Calculated properties

formula; space group; theory; photon energy at which the direct absorption coefficient reaches 10 μm⁻¹ [eV]; limiting efficiency of a 0.5-micrometre-thick solar cell based on the direct absorption spectrum [%]
hexagonal monostrontium ruthenate; P6₃mc; r2SCAN shifted to the HSE06 gap; 1.94; 16.9